DFT results

| crystal | case | theory | remark | result |
|---|---|---|---|---|
| a-In–Ga–Zn–O with cation ratio In:Ga:Zn = 5:1:6 | O atom (bonded to 2 In and 2 Zn; 2.83 Å from the defect) at an O vacancy (charge 0; the missing O was bonded to 1 In, 1 Ga and 2 Zn; nearest metals Ga at 1.7 Å, In at 1.8 Å, Zn at 1.9 Å, Zn at 2.8 Å and Zn at 2.9 Å) | HSE06 on r2SCAN geometries | such values missed their lab check; a learned potential made the glass | ¹⁷O NMR quadrupolar coupling parameter C_Q 2.34 MHz |
| low-density non-crystalline InGaZnO₄ (mass density 5.53 g/cm³) | O atom (bonded to 1 In, 1 Ga and 2 Zn; 2.92 Å from the defect) at interstitial H (charge +1; as a hydroxyl; nearest metals Zn at 2.5 Å, In at 2.6 Å, In at 2.6 Å, In at 2.7 Å and Ga at 2.9 Å) | r2SCAN | such values missed their lab check; a learned potential made the glass; the sign means little, as η is near 1 | ¹⁷O NMR quadrupolar coupling parameter C_Q -2.90 MHz; EFG tensor asymmetry 0.96 |
| amorphous form of In₂O₃ | O atom (bonded to 4 In; 3.28 Å from the defect) at an O vacancy (charge +2; the missing O was bonded to 3 In; nearest metals In at 2.2 Å, In at 2.4 Å, In at 2.6 Å, In at 3.2 Å and In at 3.6 Å) | HSE06 on r2SCAN geometries | such values missed their lab check; a learned potential made the glass | ¹⁷O NMR quadrupolar coupling parameter C_Q 1.37 MHz |
| a-In–Ga–Zn–O with cation ratio In:Ga:Zn = 1:2:1 | O atom (bonded to 1 In and 2 Ga; 3.68 Å from the defect) at interstitial H (charge +1; as a hydroxyl; nearest metals Ga at 2.3 Å, Zn at 2.4 Å, Ga at 2.5 Å, Zn at 2.7 Å and Ga at 2.9 Å) | r2SCAN | such values missed their lab check; a learned potential made the glass | ¹⁷O NMR quadrupolar coupling parameter C_Q 5.67 MHz; EFG tensor asymmetry 0.33 |
| amorphous form of Ga₂O₃ | O atom (bonded to 3 Ga at 1.86 to 1.95 Å) (the highest in coupling of 3 such), defect-free, quenched sample 1 | r2SCAN | such values missed their lab check; a learned potential made the glass | ¹⁷O NMR quadrupolar coupling parameter C_Q 6.23 MHz; EFG tensor asymmetry 0.25 |
| amorphous Ga-Zn oxide (Ga:Zn = 5:1) | O atom (bonded to 3 Ga; 2.17 Å from the defect) at an O vacancy holding one H (charge -1; as H on metal; the missing O was bonded to 3 Ga; nearest metals Ga at 1.5 Å, Ga at 1.7 Å, Ga at 2.1 Å, Ga at 3.2 Å and Ga at 3.4 Å) | HSE06 on r2SCAN geometries | such values missed their lab check; a learned potential made the glass; metals trap two of the electrons, and in HSE06 such forms are almost never as stable as charge +1 | ¹⁷O NMR quadrupolar coupling parameter C_Q 3.76 MHz |
| a-In–Ga–Zn–O with cation ratio In:Ga:Zn = 1:4:1 | O atom (bonded to 3 Ga at 1.81 to 1.94 Å), defect-free, quenched sample 2 | LAK on r2SCAN geometries | such values missed their lab check; a learned potential made the glass | ¹⁷O NMR quadrupolar coupling parameter C_Q 3.37 MHz |
| a-InGaO (In:Ga = 1:1) | O atom (bonded to 2 In and 1 Ga; 3.44 Å from the defect) at interstitial H (charge +1; as a hydroxyl; nearest metals In at 2.7 Å, In at 2.7 Å, Ga at 2.8 Å, In at 2.8 Å and In at 2.9 Å) | LAK on r2SCAN geometries | such values missed their lab check; a learned potential made the glass; includes a lasting rearrangement of the glass | ¹⁷O NMR quadrupolar coupling parameter C_Q 4.55 MHz |
| a-In–Ga–Zn–O with cation ratio In:Ga:Zn = 2:1:1 | O atom (bonded to 2 In, 1 Ga and 1 Zn; 3.86 Å from the defect) at an O vacancy holding two H (charge 0; as two H on metals; the missing O was bonded to 1 In, 1 Ga and 2 Zn; nearest metals In at 1.9 Å, Ga at 2.0 Å, Zn at 2.1 Å, Zn at 2.2 Å and Zn at 3.6 Å) | r2SCAN | such values missed their lab check; a learned potential made the glass; the sign means little, as η is near 1 | ¹⁷O NMR quadrupolar coupling parameter C_Q 4.09 MHz; EFG tensor asymmetry 0.90 |
| amorphous In-Zn oxide (In:Zn = 1:3) | O atom (bonded to 4 Zn; 2.98 Å from the defect) at interstitial H (charge +1; as a hydroxyl; nearest metals Zn at 2.3 Å, In at 2.5 Å, Zn at 2.7 Å, Zn at 2.7 Å and Zn at 2.8 Å) | r2SCAN | such values missed their lab check; a learned potential made the glass; includes a lasting rearrangement of the glass | ¹⁷O NMR quadrupolar coupling parameter C_Q -1.86 MHz; EFG tensor asymmetry 0.68 |
| a-In–Ga–Zn–O with cation ratio In:Ga:Zn = 4:2:3 | O atom (bonded to 1 In and 3 Zn; 2.95 Å from the defect) at interstitial H (charge +1; as a hydroxyl; nearest metals Zn at 2.3 Å, Zn at 2.6 Å, Zn at 2.7 Å, In at 2.8 Å and In at 2.8 Å) | HSE06 on r2SCAN geometries | such values missed their lab check; a learned potential made the glass | ¹⁷O NMR quadrupolar coupling parameter C_Q -3.32 MHz |
| a-In–Ga–Zn–O with cation ratio In:Ga:Zn = 3:2:1 | O atom (bonded to 2 Ga and 2 Zn; 3.66 Å from the defect) at interstitial H (charge +1; as a hydroxyl; nearest metals In at 2.4 Å, In at 2.6 Å, Ga at 2.6 Å, Ga at 2.6 Å and Zn at 2.7 Å) | HSE06 on r2SCAN geometries | such values missed their lab check; a learned potential made the glass | ¹⁷O NMR quadrupolar coupling parameter C_Q -3.22 MHz |